First-principles data

r²SCAN gives Ag₂BiO₃ (space group Pc, monoclinic) a formation energy of -0.64 eV atom⁻¹.

HSE06 gives CoMgIn3 (space group Pm-3m) a cell volume per atom of 23.8 Å³/atom.

PBEsol predicts that CuSbS3 (space group C2/m) (remark: doubtful: the gap is so narrow that the bands may be crossed or inverted) has a theoretical energy gap of 0.08 eV.

v2-sregTM predicts that the (110) surface of Pt4Cu (space group I4/m) (4.3 Å film) has an average DOS within approximately ±0.2 eV of the Fermi level of 1.652 states/eV per atom.